First-principles data

- rock salt YSe, +2% biaxial strain in the (001) plane, other dimensions held: DFT (r2SCAN) D(E) averaged from about 0.2 eV below to about 0.2 eV above E_F 0.510 states/eV per atom, mean carrier speed at the Fermi energy 8.219 10⁵ m/s, free-carrier plasma energy averaged over all directions 6.251 eV, free-carrier plasma energy in the ab plane 6.194 eV, c-axis unscreened plasma energy 6.362 eV, mean ρ_0 × λ over crystal directions 11.04 10⁻¹⁶ Ω m²